At the RPBE//rev-vdW-DF2 level, the reaction C2H6* → 2 CH3* on Si/Ti-terminated C54-TiSi2(131) (axes a < b < c) (remark: not checked against measurements) shows a reaction energy (each species adsorbed separately) of 0.37 eV. At the ωB97M(2)//PBE0-D3(BJ) level, the gas-phase reaction Ge(OiPr)4 → Ge(OH)(OiPr)3 + propene (remark: not checked against measurements) shows a reaction enthalpy at 298 K of 66.6 kJ/mol. According to ωB97M-V/SMD//B3LYP-D4, the fourth intermediate in the aqueous cleavage of the Si-N bond of Si(NH2)F2-N(SiH3)2 (a cluster model of silicon nitride) by HF with H3O⁺ (3 further explicit waters, etchant at 1 mol/L, its parts already together, associative path; at this point: adduct) has a Si-N Wiberg bond order (bond to the leaving group) of 0.44, an intrinsic atomic orbital charge on the central Si of 1.91 e, an intrinsic atomic orbital charge on the leaving N of -1.08 e and a Si-O Wiberg bond order (new bond) of 0.54. According to RPBE on rescaled PBEsol geometries, the solute Ru on the (111) surface of Cu (space group Fm-3m) (stepped (557) surface, no reconstruction, close-packed A steps, one topmost-layer Cu in the middle of the 12.4 Å wide terrace replaced by Ru every 7.6 Å along the step direction) has a magnetic moment of Ru of 0.0 μB.